MoNb (Pm-3m, No. 221), at the lattice parameters of TaNb; DFT (PBE); average nearest-neighbor distance 2.869 Å; Mo-site bond length averaged over the 8 nearest neighbours 2.869 Å
Mo₂O₁₂STe (I4mm, No. 107); DFT (PBE); theoretical density 3.630 g/cm^3; average nearest-neighbor distance 1.709 Å; a 7.020 Å; c-axis length 10.09 Å; S-site bond length averaged over the 6 nearest neighbours 1.927 Å
CuPt-ordered GaAlAs2 (R3m); DFT-LDA; electron effective mass 0.06 m_e
La2RuScO6 (P4/mmm); vdW-DF-C09 (remark: doubtful: it includes the strain energy of another functional's geometry); enthalpy of formation -3.11 eV/atom
CCo₄Y (P6/mmm, No. 191); DFT (PBE); net spin moment 0.47 Bohr magnetons per atom
CoTe₄Ti (P2/m, No. 10); r2SCAN+rVV10 (remark: doubtful: it includes the strain energy of another functional's geometry); enthalpy of formation -0.41 eV/atom
BiCu₂O₄Sb (P2₁/m, No. 11); PBE+D4; enthalpy of formation -0.68 eV/atom
Al₂CoNi (Pmm2, No. 25), +0.5% uniaxial deformation along [001]; DFT (PBE); a 2.696 Å; b 3.640 Å; c-axis length 5.072 Å; theoretical density 5.723 g/cm^3; average nearest-neighbor distance 2.455 Å; d_min(Al–first shell) 2.448 Å
Pb11Bi (Pmm2), -1.6% uniaxial strain along [001]; DFT (PBEsol) (remark: doubtful); DOS near E_F (about ±0.4 eV) 0.465 states/eV per atom
Al₂BGaN₄ (Pmm2, No. 25); DFT-LDA; direction-averaged hole mass m_h (harmonic mean) 0.728 m_e
B₈Co₆W₇ (P6/m, No. 175); DFT (PBE); a 8.737 Å; c-axis length 3.229 Å
B2 MnPt (Pm-3m, No. 221); DFT (PBEsol) (remark: not the ground state); theoretical density 14.25 g/cm^3; average nearest-neighbor distance 2.665 Å; a 3.077 Å; min. NN distance for Pt 2.665 Å